Computed values

| crystal | symmetry | case | functional | remark | mean electron mass [m_e] |
|---|---|---|---|---|---|
| WMoO6 | Fm-3m | - | GGA-PBE | doubtful: the gap is so narrow that the bands may be inverted | 0.22 |
| BaPbSn<sub>2</sub>O<sub>6</sub> | P4/mmm | +0.8% (001) biaxial strain | GGA-PBE | - | 0.20 |
| As<sub>2</sub>SeS<sub>2</sub> | - | 2D form, biaxial strain ε<sub>∥</sub> = -1% | GGA-PBE | - | 1.14 |
| cubic perovskite CdCsF₃ | - | +3% biaxial strain in the (111) plane | DFT-LDA | - | 0.38 |
| Al<sub>4</sub>Se<sub>3</sub>S | P3m1 | -1.5% (0001) biaxial strain | DFT-LDA | - | 0.81 |
| MgZn<sub>4</sub>O<sub>5</sub> | I-4m2 | +2% (110) biaxial strain | WC | - | 0.19 |
| Ga<sub>6</sub>AlN<sub>7</sub> | C2/m | ε<sub>biax</sub> = +1% in the (100) plane, all other strains zero | r2SCAN meta-GGA | doubtful | 0.26 |
| Bi<sub>2</sub>FeAlO<sub>6</sub> | Pmm2 | -1% (001) biaxial strain | r2SCAN+rVV10 | not the ground state; doubtful | 2.74 |
| Cu2GeO2 | C2/c | - | GGA-PBEsol | - | 0.47 |
| Pb<sub>4</sub>SSe<sub>2</sub>Te | Cm | +0.75% (100) biaxial strain | GGA-PBEsol | doubtful: the gap is so narrow that the bands may be inverted | 0.11 |
| AgCd2AlTe4 | P1 | - | GGA-PBEsol | doubtful: the gap is so narrow that the bands may be inverted | 0.06 |
| Zr<sub>3</sub>Ge<sub>3</sub>N<sub>8</sub> | R3 | - | GGA-PBE | - | 0.36 |